Simulation summary

amorphous InGaZnO4 with a low mass density of 5.53 g cm⁻³, In atom (bonded to 5 O; 2.64 Å from the defect) at interstitial H (charge -1; as a hydroxyl; nearest metals Zn at 2.4 Å, In at 2.5 Å, In at 2.5 Å, In at 2.6 Å and Ga at 2.9 Å) by r²SCAN (remark: not checked against measurements; a learned potential made the glass; it may ionize in a larger cell; metals trap two of the electrons, and in HSE06 such forms are almost never as stable as charge +1; without the cell's charged background, about 0.2 eV higher per unit of positive charge; with the core hole its sign may differ) => initial-state In 1s binding-energy shift (relative to its element's mean in the defect-free film) 0.23 eV, initial-state In 1s binding-energy shift (relative to the same atom without the defect) 0.16 eV